Simulation summary

At the r2SCAN level, SrPt5Ge3 (Cmcm) shows an average atomic basin volume of strontium from Bader analysis of 19.3 Å³, an average atomic basin volume of platinum from Bader analysis of 20.8 Å³ and an average atomic basin volume of germanium from Bader analysis of 14.4 Å³.
At the r2SCAN level, Mg2CoIrAs2 (Ibam) shows an average atomic basin volume of magnesium from Bader analysis of 6.0 Å³, an average atomic basin volume of cobalt from Bader analysis of 12.9 Å³, an average atomic basin volume of iridium from Bader analysis of 21.6 Å³ and an average atomic basin volume of arsenic from Bader analysis of 25.7 Å³.
At the r2SCAN level, Au4CuO2Rb7 (Immm) shows an average atomic basin volume of rubidium from Bader analysis of 27.5 Å³, an average atomic basin volume of copper from Bader analysis of 21.7 Å³, an average atomic basin volume of gold from Bader analysis of 45.1 Å³ and an average atomic basin volume of oxygen from Bader analysis of 17.4 Å³.
According to r2SCAN, Cs2O6OsRb3 (C2/m) has an average atomic basin volume of cesium from Bader analysis of 32.3 Å³, an average atomic basin volume of rubidium from Bader analysis of 26.5 Å³, an average atomic basin volume of osmium from Bader analysis of 9.8 Å³ and an average atomic basin volume of oxygen from Bader analysis of 15.4 Å³.
At the r2SCAN level, LiO8SbTa2 (Cmmm) shows an average atomic basin volume of lithium from Bader analysis of 3.1 Å³, an average atomic basin volume of tantalum from Bader analysis of 9.1 Å³, an average atomic basin volume of antimony from Bader analysis of 8.7 Å³ and an average atomic basin volume of oxygen from Bader analysis of 13.2 Å³.
At the r2SCAN level, Ga12PtY4 (Im-3m) shows an average atomic basin volume of yttrium from Bader analysis of 15.5 Å³, an average atomic basin volume of platinum from Bader analysis of 24.3 Å³ and an average atomic basin volume of gallium from Bader analysis of 19.0 Å³.
At the r2SCAN+rVV10 level, BiCl2F (Immm) shows an average atomic basin volume of bismuth from Bader analysis of 19.5 Å³, an average atomic basin volume of chlorine from Bader analysis of 31.8 Å³ and an average atomic basin volume of fluorine from Bader analysis of 17.9 Å³.
According to r2SCAN+rVV10, Ac2NaPaSe6 (R3) has an average atomic basin volume of sodium from Bader analysis of 9.2 Å³, an average atomic basin volume of actinium from Bader analysis of 27.7 Å³, an average atomic basin volume of protactinium from Bader analysis of 19.8 Å³ and an average atomic basin volume of selenium from Bader analysis of 38.5 Å³.